| Compound | Symmetry | Method | Remark | Result |
|---|---|---|---|---|
| PdNiBaGe2 | I-4m2, no. 119 | DFT-r2SCAN | - | ratio of bulk to shear moduli (K/G) 2.98; speed of sound (longitudinal) 3.40 km s⁻¹; transverse elastic wave velocity v_t 1.64 km s⁻¹; mean acoustic wave velocity 1.84 km s⁻¹ |
| Ga9Cu2Ca3 | Immm, no. 71 | DFT-r2SCAN | - | ratio of bulk to shear moduli (K/G) 1.35 |
| Y2Pt3GaSi4 | P-4m2 | DFT-r2SCAN | - | ratio of bulk to shear moduli (K/G) 4.15 |
| La6IrSe5 | C2/m | r²SCAN+rVV10 | - | ratio of bulk to shear moduli (K/G) 1.95 |
| Y2Ti2Ge2N | I4/mmm | DFT-r2SCAN | metallic, and in good metals electrons carry most of the heat | ratio of bulk to shear moduli (K/G) 1.53; transverse elastic wave velocity v_t 3.58 km s⁻¹; mean acoustic wave velocity 3.97 km s⁻¹; θ_Debye 449 K; minimum lattice contribution to the thermal conductivity 1.1 W/(m·K) |
| Co2LaGe | P63/mmc, no. 194 | DFT-r2SCAN | - | ratio of bulk to shear moduli (K/G) 2.62 |
| Sc4FeAg3 | P4/mmm | DFT-r2SCAN | - | ratio of bulk to shear moduli (K/G) 3.06 |
| Fe3As2O16 | P-1, no. 2 | r²SCAN+U | - | ratio of bulk to shear moduli (K/G) 1.61; speed of sound (longitudinal) 4.52 km s⁻¹; transverse elastic wave velocity v_t 2.64 km s⁻¹; mean acoustic wave velocity 2.92 km s⁻¹; θ_Debye 377 K; minimum lattice contribution to the thermal conductivity 1.0 W/(m·K) |